First-principles data

| Crystal | Space group | Case | Functional | Remark | Result |
|---|---|---|---|---|---|
| O3-NaCoO2 | R-3m | -1% uniaxial strain along [1-100] | WC | doubtful | m_h* (harmonic average over directions) 4.308 m0 |
| LaFBr2 | R3m | on the lattice of LaFI2 | r2SCAN | - | m_h* (harmonic average over directions) 2.423 m0 |
| Ga2AlB2P5 | R3m, rhombohedral | uniaxial strain ∥ [0001]: -1% | PBEsol | - | m_h* (harmonic average over directions) 0.308 m0; energy difference ΔE with respect to the unstrained lattice 1.231 meV per atom; σ (uniaxial, tension positive) -2.329 GPa |
| C10H8ClP3 | P-1 | - | LDA | - | m_h* (harmonic average over directions) 1.883 m0 |
| C5H12N2S | P2_1/c, monoclinic | external pressure of 2 GPa | r2SCAN+D3(BJ) | doubtful: two programs disagree under rVV10 | m_h* (harmonic average over directions) 3.076 m0 |
| GeSc2Te4 | I-4m2, tetragonal | - | optB88-vdW | doubtful: the gap is so narrow that the bands may be inverted | m_h* (harmonic average over directions) 0.423 m0 |
| Ta2MoO8 | Cmm2, orthorhombic | external pressure of 15 GPa | GLLB-SC | - | m_h* (harmonic average over directions) 2.308 m0 |
| C10H16N2S2 | P-1, triclinic | external pressure of 1 GPa | r2SCAN+D3(BJ) | - | m_h* (harmonic average over directions) 1.619 m0 |
| C14H8Se2 | P2_1/c, monoclinic | - | r2SCAN+D4 | - | m_h* (harmonic average over directions) 3.362 m0 |
| In5Al2Sb7 | I-4m2, tetragonal | - | r2SCAN | - | m_h* (harmonic average over directions) 0.081 m0 |
| Pb3CdSSe3 | Imm2, orthorhombic | - | r2SCAN | - | m_h* (harmonic average over directions) 0.237 m0 |
| CsKLaBiTe4 | P2/m | - | PBEsol | - | m_h* (harmonic average over directions) 0.512 m0 |
| YSc2Al2N5 | C2/m, monoclinic | biaxial ε_∥ = -0.5%, (001) plane | r2SCAN | - | m_h* (harmonic average over directions) 0.484 m0; energy difference ΔE with respect to the unstrained lattice 0.948 meV per atom; mean in-plane stress (negative in compression) -2.493 GPa |
| C10H4F3NO2S | P2_1/c, monoclinic | external pressure of 6 GPa | LAK | doubtful | m_h* (harmonic average over directions) 4.049 m0 |
| Sc2VPO8 | I-4m2, tetragonal | external pressure of 1.5 GPa | vdW-DF3-opt2 | - | m_h* (harmonic average over directions) 4.952 m0 |
| PbGeGa2F10 | C2 | - | LDA | doubtful | m_h* (harmonic average over directions) 4.983 m0 |
| SrGaBO4 | Pnma, orthorhombic | - | r2SCAN | - | m_h* (harmonic average over directions) 1.956 m0 |
| MnC4N6 | P42/mnm | - | PBEsol | not the ground state; doubtful | m_h* (harmonic average over directions) 5.964 m0 |
| Cd5Pb2S6Se | R3m | - | LDA | - | m_h* (harmonic average over directions) 1.077 m0 |
| Ba2ZnO3 | Immm, orthorhombic | uniaxial strain ∥ [100]: +1% | MGGAC | doubtful | m_h* (harmonic average over directions) 1.685 m0 |
| SnSi3S8 | C2, monoclinic | - | N12 | doubtful | m_h* (harmonic average over directions) 1.801 m0 |
| Ga4C3 | R-3m | - | SOGGA | doubtful: the gap is so narrow that the bands may be inverted | m_h* (harmonic average over directions) 0.369 m0 |
| GeSi5 | P2/c | +1% biaxial strain in the (001) plane | MS2 | - | m_h* (harmonic average over directions) 0.254 m0; energy difference ΔE with respect to the unstrained lattice 2.204 meV per atom; mean in-plane stress (negative in compression) 1.761 GPa |
| MgZnHg2Te4 | I-42m, tetragonal | - | optB88-vdW | - | m_h* (harmonic average over directions) 0.094 m0; polycrystalline shear modulus in the Voigt-Reuss-Hill approximation 12.74 GPa; Young's modulus (Voigt–Reuss–Hill average) 34.80 GPa; elastic tensor component C11 54.19 GPa; elastic tensor component C12 39.36 GPa |